ordered Al0.5Ga0.5 in Cm, #8
functional: GGA-PBEsol
remark: doubtful: two programs disagree under PBEsol
ΔH_mix from the R-3m end members Ga and Al: -35.14 meV atom⁻¹